First-principles data

Formula	System	Method	Remark	Transition level above valence band of 4H-SiC (+1/0) [eV]	Transition level above valence band of 4H-SiC (0/-1) [eV]
C on Si's site near the interface of nitrided SiO2 on the polar faces of 4H-SiC	3.2 Å deep on the 4H-SiC side of interface 1, nitrided SiO$_2$/Si-face 4H-SiC(0001)	TASK	one site in one model; the same calculation in HSE06 missed its lab check	0.34	2.21